Computed values

baddeleyite (ZrO$_2$), vacancy-Sc pair ($\mathrm{V_{O}}$–$\mathrm{Sc_{Zr}}$), charge +2, spin 1/2, on the O site with 3 Zr at a mean 2.09 Å, about C1 symmetry, nucleus: Zr with 7 O at 2.05 to 2.36 Å, 2.36 Å from the atom with the most spin by r2SCAN on HSE06 geometries => quadrupole coupling eQVzz/h of ⁹¹Zr -36.6 MHz, net spin on the atom (in its Voronoi cell) -0.009 electrons